[rev-vdW-DF2] the reaction CoCp(CO)2(g) + 5/2 HCHO(g) → Co(s) + 5/2 C2H2(g) + 9/2 CO(g) + 5/2 H2(g) (remark: this method missed its lab check, putting depositions too far uphill): reaction energy (electronic) = 8.05 eV, reaction free energy at 200 °C with each gas at 1 bar = 3.16 eV, reaction free energy at 300 °C with each gas at 1 bar = 2.29 eV, reaction free energy at 400 °C with each gas at 1 bar = 1.43 eV
[rev-vdW-DF2] reaction 1/3 [CuCl]3(g) + 1/2 CH3CH2OH(g) → Cu(s) + 1/2 CH3CHO(g) + HCl(g) (remark: this method missed its lab check, putting depositions too far uphill): reaction energy (electronic) = 0.21 eV, reaction free energy at 200 °C with each gas at 1 bar = -0.31 eV, reaction free energy at 300 °C with each gas at 1 bar = -0.39 eV, reaction free energy at 400 °C with each gas at 1 bar = -0.48 eV
[r²SCAN+rVV10//rev-vdW-DF2] reaction Ir(CH2CHCH2)(CO)3(g) + 1/2 O3(g) → Ir(s) + CH2CCH2(g) + 3 CO(g) + 1/2 O2(g) + 1/2 H2O(g) (remark: this method missed its lab check, putting depositions too far uphill): reaction energy (electronic) = 1.37 eV, reaction free energy at 200 °C with each gas at 1 bar = -1.28 eV, reaction free energy at 300 °C with each gas at 1 bar = -1.79 eV, reaction free energy at 400 °C with each gas at 1 bar = -2.28 eV
[RPBE//rev-vdW-DF2] MoF5(g) + (5/4) N2H4(g) = MoN(s) + (3/4) N2(g) + 5 HF(g) (remark: this method missed its lab check, putting depositions too far uphill): reaction energy (electronic) = -0.28 eV, reaction free energy at 200 °C with each gas at 1 bar = -2.57 eV, reaction free energy at 300 °C with each gas at 1 bar = -2.99 eV, reaction free energy at 400 °C with each gas at 1 bar = -3.41 eV
[r²SCAN+rVV10//rev-vdW-DF2] reaction Rh(MeCp)(chd)(g) + 53/2 N2O(g) → Rh(s) + 12 CO2(g) + 5 H2(g) + 53/2 N2(g) + 5/2 H2O(g), chd: 1,3-cyclohexadiene (remark: this method missed its lab check, putting depositions too far uphill): reaction energy (electronic) = -63.56 eV, reaction free energy at 200 °C with each gas at 1 bar = -78.32 eV, reaction free energy at 300 °C with each gas at 1 bar = -80.97 eV, reaction free energy at 400 °C with each gas at 1 bar = -83.67 eV
[r²SCAN+rVV10//rev-vdW-DF2] reaction Pt(CH3)2(CO)2(g) → Pt(s) + 3/2 C(s) + CO2(g) + 3/2 CH4(g) (remark: this method missed its lab check, putting depositions too far uphill): reaction energy (electronic) = -2.94 eV, reaction free energy at 200 °C with each gas at 1 bar = -3.48 eV, reaction free energy at 300 °C with each gas at 1 bar = -3.59 eV, reaction free energy at 400 °C with each gas at 1 bar = -3.69 eV
[RPBE//rev-vdW-DF2] reaction 2 MoOCl4(g) + 2 SiH4(g) → MoSi2(s) + MoO2Cl2(g) + 3 Cl2(g) + 4 H2(g) (remark: this method missed its lab check, putting depositions too far uphill): reaction energy (electronic) = 4.65 eV, reaction free energy at 200 °C with each gas at 1 bar = 2.30 eV, reaction free energy at 300 °C with each gas at 1 bar = 1.85 eV, reaction free energy at 400 °C with each gas at 1 bar = 1.40 eV
[r²SCAN+rVV10//rev-vdW-DF2] the reaction Ru(CH3)Cp(CO)2(g) + 8 CH3CH(CH3)OH(g) → Ru(s) + 8 CH3C(CH3)O(g) + 2 CO(g) + 6 CH4(g) (remark: this method missed its lab check, putting depositions too far uphill): reaction energy (electronic) = 1.19 eV, reaction free energy at 200 °C with each gas at 1 bar = -5.12 eV, reaction free energy at 300 °C with each gas at 1 bar = -6.25 eV, reaction free energy at 400 °C with each gas at 1 bar = -7.38 eV
[r²SCAN+rVV10//rev-vdW-DF2] MoOCl4 + Al(CH3)3 reaction MoOCl4(g) + 4 Al(CH3)3(g) → Mo(s) + 4 Al(CH3)2Cl(g) + CO(g) + 3 CH4(g) (remark: this method missed its lab check, putting depositions too far uphill): reaction energy (electronic) = -4.06 eV, reaction free energy at 200 °C with each gas at 1 bar = -5.81 eV, reaction free energy at 300 °C with each gas at 1 bar = -6.17 eV, reaction free energy at 400 °C with each gas at 1 bar = -6.52 eV
[rev-vdW-DF2] reaction TaI5(g) + 3/2 [AlI3]2(g) + 7 H2(g) → Al3Ta(s) + 14 HI(g) (remark: this method missed its lab check, putting depositions too far uphill): reaction energy (electronic) = 11.76 eV, reaction free energy at 200 °C with each gas at 1 bar = 8.10 eV, reaction free energy at 300 °C with each gas at 1 bar = 7.43 eV, reaction free energy at 400 °C with each gas at 1 bar = 6.78 eV
[rev-vdW-DF2] reaction Co(iPr-dad)2(g) + 2 SiH4(g) → CoSi2(s) + 4 CH3CCH(g) + 4 HCN(g) + 10 H2(g), iPr-dad: 1,4-diisopropyl-1,4-diazabutadiene (remark: this method missed its lab check, putting depositions too far uphill): reaction energy (electronic) = 14.36 eV, reaction free energy at 200 °C with each gas at 1 bar = 1.81 eV, reaction free energy at 300 °C with each gas at 1 bar = -0.37 eV, reaction free energy at 400 °C with each gas at 1 bar = -2.56 eV
[r²SCAN+rVV10//rev-vdW-DF2] reaction Ti(CH3)2Cp2(g) + 1/2 Si2Cl6(g) + 11/2 H2(g) → TiSi(s) + 6 C2H4(g) + 3 HCl(g) (remark: this method missed its lab check, putting depositions too far uphill): reaction energy (electronic) = 3.58 eV, reaction free energy at 200 °C with each gas at 1 bar = 1.85 eV, reaction free energy at 300 °C with each gas at 1 bar = 1.40 eV, reaction free energy at 400 °C with each gas at 1 bar = 0.97 eV
[RPBE//rev-vdW-DF2] reaction Pt(MeCp)(CH3)3(g) + 9 N2H4(g) → Pt(s) + 9 HCN(g) + 8 H2(g) + 9 NH3(g) (remark: this method missed its lab check, putting depositions too far uphill): reaction energy (electronic) = -0.05 eV, reaction free energy at 200 °C with each gas at 1 bar = -13.38 eV, reaction free energy at 300 °C with each gas at 1 bar = -15.61 eV, reaction free energy at 400 °C with each gas at 1 bar = -17.87 eV
[optB88-vdW//rev-vdW-DF2] the reaction 7 Al(CH3)3(g) + ZrF4(g) → ZrAl3(s) + 4 AlF(g) + 21 CH3(g) (remark: this method missed its lab check, putting depositions too far uphill): reaction energy (electronic) = 42.00 eV, reaction free energy at 200 °C with each gas at 1 bar = 29.27 eV, reaction free energy at 300 °C with each gas at 1 bar = 27.02 eV, reaction free energy at 400 °C with each gas at 1 bar = 24.79 eV
[r²SCAN+rVV10//rev-vdW-DF2] Ir4Si5 deposition via 4 IrF6(g) + 10 SiH4(g) → Ir4Si5(s) + 5 SiF4(g) + 18 H2(g) + 4 HF(g) (remark: this method missed its lab check, putting depositions too far uphill): reaction energy (electronic) = -58.52 eV, reaction free energy at 200 °C with each gas at 1 bar = -65.44 eV, reaction free energy at 300 °C with each gas at 1 bar = -66.82 eV, reaction free energy at 400 °C with each gas at 1 bar = -68.24 eV
[rev-vdW-DF2] conversion of 5 gaseous MoI4, 3 gaseous SiHCl3 and 3 gaseous H2 into solid Mo5Si3, 10 gaseous I2 and 9 gaseous HCl (remark: this method missed its lab check, putting depositions too far uphill): reaction energy (electronic) = 8.49 eV, reaction free energy at 200 °C with each gas at 1 bar = 4.04 eV, reaction free energy at 300 °C with each gas at 1 bar = 3.16 eV, reaction free energy at 400 °C with each gas at 1 bar = 2.30 eV